melt-quenched amorphous InGaZnO4 (quench rate 270 K/ps), Ga atom (bonded to 4 O; 2.22 Å from the defect) at interstitial H (charge -1; as a hydroxyl; nearest metals Ga at 2.2 Å, Ga at 2.3 Å, Ga at 2.6 Å, Zn at 2.7 Å and Ga at 2.8 Å) / LAK on r²SCAN geometries (remark: such values missed their lab check; a learned potential made the glass; metals trap two of the electrons, and in HSE06 such forms are almost never as stable as charge +1; includes a lasting rearrangement of the glass) / nuclear quadrupole coupling constant C_Q of ⁷¹Ga 10.5 MHz
near-interface H interstitial at coherently strained Al0.25Ga0.75N on GaN(0001), defect 5.3 Å deep in GaN from interface 1, gallium face (0001) in contact with Al0.25Ga0.75N, attached to 1 N when its charge is +1 and 3 Ga when it is -1 / DFT-HSE06 (remark: one site in one model; this method missed its lab check) / disproportionation energy U_eff for 2 D^q → D^(q+1) + D^(q−1), q = 0 -1.71 eV
SiCl* → Cl* + Si* on Co(0001) / RPBE//rev-vdW-DF2 / transition-state energy relative to the adsorbed reactant 0.75 eV
gaseous WF5(SH), name: pentafluoro(sulfanyl)tungsten / ωB97M-V//ωB97X-D3(BJ) / cation energy change on optimisation from the neutral molecule's geometry -0.98 eV / ΔE_relax (anion, neutral geometry → anion geometry) -0.47 eV